DFT results

Cu3Mo2Cl9 (Cm, no. 8) by r2SCAN+rVV10 => density 3.91 g/cm³, energy above competing phases 40 meV/atom, cohesive energy 3.54 eV/atom
Tc2OsBe3 (P63/mmc) by DFT-r2SCAN => density 10.40 g/cm³, energy above competing phases 89 meV/atom, cohesive energy 5.59 eV/atom, states at Fermi level 0.27 per eV per atom
Tl2CdPdF6 (Fm-3m, no. 225) by DFT-r2SCAN => density 7.42 g/cm³, energy above competing phases 24 meV/atom, cohesive energy 3.41 eV/atom
Na2CrCl4 (P21/c, no. 14) by DFT-PBE => density 2.42 g/cm³, energy above competing phases 42 meV/atom, cohesive energy 3.18 eV/atom